{"formula": "elementary step Ta(NH2)Cl3* → Ta(NH2)Cl2* + Cl* on the N-terminated (10-11) surface of ε-phase TaN", "xc": "RPBE//rev-vdW-DF2", "remark": "no saddle was found on the path", "energy barrier of the proposed pathway from the adsorbed reactant [eV]": 0.00}
{"formula": "a-SiO2 slab with 4.1 surface OH per nm²", "case": "reaction [C2H3O2]* + Ru(EtCp)2 → EtCp* + [C2H3O2]Ru(EtCp) (Ru(EtCp)2 = bis(ethylcyclopentadienyl)ruthenium) at a full inhibitor layer of acetic acid (bound by AcOH + OH* → C2H3O2* + H2O; 3.4 per nm²), 1.45 nm² supercell, gas pressure 10 Pa", "xc": "transition-state theory on HSE06-D3(BJ)//r2SCAN+rVV10", "remark": "not checked against measurements; from a constrained structure, not a true saddle; one patch of a glass that a learned potential made; the slab has a lower form; with estimated vibrations", "log10 of the first-order rate constant for reaction of the adsorbed species, in s⁻¹, at 250 °C": -21.6}
{"formula": "gaseous Ti(SH)4", "case": "name: tetrakis(sulfanyl)titanium", "xc": "ωB97M-V//ωB97X-D3(BJ)", "S 3p contribution to the hole orbital after ionisation without geometry relaxation [%]": 93, "Ti 3d contribution to the hole orbital after ionisation without geometry relaxation [%]": 5, "root-mean-square radius of the orbital emptied on vertical ionisation [Å]": 2.2}
{"formula": "reaction Ru(C2H5)* + H* → Ru* + C2H6* on Ru(10-11)", "xc": "harmonic transition-state theory on r2SCAN+rVV10//rev-vdW-DF2", "remark": "the same calculation in rev-vdW-DF2 missed its lab check on barriers; the saddle is only one stage's, and another may be higher; DFT didn't follow the whole path", "log10 of the forward rate coefficient in s⁻¹ per surface site at 200 °C, for unit coverages of the reactants": 1.4, "log10 of the forward rate coefficient in s⁻¹ per surface site at 300 °C, for unit coverages of the reactants": 3.5, "log10 of the forward rate coefficient in s⁻¹ per surface site at 400 °C, for unit coverages of the reactants": 5.0, "log10 of the backward rate constant in site⁻¹ s⁻¹ at 300 °C and unit coverages": 9.8}